Calculated properties

| crystal | symmetry | method | energy of mixing ΔE_mix (reference states: Sr2AgPdAu8 and Sr2AgPdNi8, both in space group P-6m2) [meV atom⁻¹] |
|---|---|---|---|
| Au4Ni4PdAgSr2 | C2, No. 5 | PBEsol | -7.505 |